Si(100)-(2×1), with one Br on each dimer atom, one impact of a neutral 5 eV F atom, incident along the normal, aimed at a point 0.1 Å from the highest Si atom, on a line that passes 0.77 Å from Br 2.1 Å above the top and 0.10 Å from Si at the top, slab at 0 K | r2SCAN molecular dynamics (remark: not checked against measurements; one trajectory, not a mean) | outgoing kinetic energy of the scattered fluorine projectile: 2.42 eV | fraction of incident energy retained by the reflected F: 48.4 % | off-normal exit angle of the reflected F projectile: 57 deg | deflection angle of the reflected F from its incoming direction: 123 deg